Simulation summary

At the transition-state theory on optB88-vdW//r²SCAN+rVV10 level, MoCl5 adsorbed on a full inhibitor layer of butanoic acid (bound by nPrCOOH + OH* → C4H7O2* + H2O; 3.4 per nm²) on amorphous SiO2 surface with an OH density of 4.1 nm⁻² (1.45 nm² supercell) (remark: not checked against measurements; one patch of a glass that a learned potential made; the slab has a lower form; with estimated vibrations) shows a Arrhenius activation energy of molecular desorption (400 °C) of 1.37 eV, a log10 of the rate constant of molecular desorption in s⁻¹ (250 °C) of 4.3, a log10 of the rate constant of molecular desorption in s⁻¹ (400 °C) of 7.3 and a log10 of the rate constant of molecular desorption in s⁻¹ (550 °C) of 9.2.